compound  space group  system  theory  remark  result
one Cr atom on free-standing pristine graphene, at 2% biaxial tension  -  -  r²SCAN+rVV10  this method missed its lab check  E_bind at the most favourable binding site, free-atom reference, positive when bound 0.50 eV; ETS (through-sheet penetration, free atom = 0) 7.13 eV; energy change on moving one Cr atom from the bulk to its most stable site 3.25 eV; transition-state energy of through-layer migration, bulk chromium as reference 10.88 eV
amorphous In-Ga mixed oxide with a molar In-to-Ga ratio of 2:1  -  In atom (bonded to 5 O; 2.91 Å from the defect) at interstitial H (charge -1; as H on metal; nearest metals Ga at 1.7 Å, In at 1.9 Å, In at 2.9 Å, In at 3.2 Å and Ga at 3.6 Å)  r2SCAN  not checked against measurements; a learned potential made the glass; usually not the lowest form at this charge; without the cell's charged background, about 0.2 eV higher per unit of positive charge; with the core hole its sign may differ  In 1s binding energy shift without final-state effects, relative to the In average in the defect-free film 0.04 eV; initial-state indium 1s core-electron binding energy minus that of the same atom without the defect 0.13 eV
Ti5Si3  P63/mcm  Cl trapped at a vacancy of Si  r²SCAN+rVV10 on rescaled r²SCAN geometries  not checked against measurements  log₁₀ cv for 50% Cl trapping at 100 °C (cv in vacancies per host atom) -14.9; log₁₀ cv for 50% Cl trapping at 400 °C (cv in vacancies per host atom) -8.9; log₁₀ cv for 50% Cl trapping at 800 °C (cv in vacancies per host atom) -6.1
amorphous In-Ga-Zn oxide (In:Ga:Zn = 3:2:1)  -  O atom (bonded to 2 In and 1 Ga; 2.92 Å from the defect) at interstitial H (charge +1; as a hydroxyl; nearest metals In at 2.6 Å, In at 2.7 Å, In at 2.7 Å, Ga at 2.8 Å and In at 3.0 Å)  r2SCAN  such values missed their lab check; a learned potential made the glass  C_Q(¹⁷O) 5.30 MHz; electric field gradient asymmetry parameter 0.62
Pb2ZrTiO6  R3m  Ba on Zr's site  r2SCAN  this charge state isn't settled  nearest-neighbour Ba–O distance, charge state +2 2.41 Å; magnitude of the Ba displacement from its lattice site for defect charge +2 0.73 Å; nearest-neighbour Ba–O distance, charge state 0 2.51 Å; magnitude of the Ba displacement from its lattice site for defect charge 0 0.83 Å
Ti2CN  I41/amd  Sn on N's site, an ordered alloy  RPBE on r²SCAN geometries  not checked against measurements  Sn impurity formation energy, referenced to bulk Sn and N2 9.25 eV
zircon-type ZrSiO4  -  O vacancy defect neighboring Al substituting for Si, charge 0, spin 1/2, about Cs symmetry, nucleus: O with 1 Si at 1.63 Å and 2 Zr at 2.07 to 2.28 Å, 5.51 Å from the atom with the most spin  HSE06  -  isotropic hyperfine interaction with the oxygen-17 nucleus -11.0 MHz; A_dip(¹⁷O) (A∥ = A_iso + 2A_dip) -0.86 MHz; ¹⁷O NQCC -2.99 MHz; asymmetry parameter η 0.74; atomic spin population (Voronoi partitioning) 0.006 electrons; Ns↑ − Ns↓ in the atom's PAW sphere 0.001 electrons
hydroxylated monoclinic HfO2(001), with 7.6 bridging OH per nm²  -  F atom (bonded to 2 Hf of the surface) of reacted MoF6 (split into F5MoO (with O from the slab, on Hf) and F (on Hf)), coverage 0.95 per nm²  HSE06 ΔSCF on r²SCAN+rVV10 geometries  not checked against measurements; other products may be lower  F 1s binding energy shift relative to F bonded to Mo in gas-phase MoF6 -2.65 eV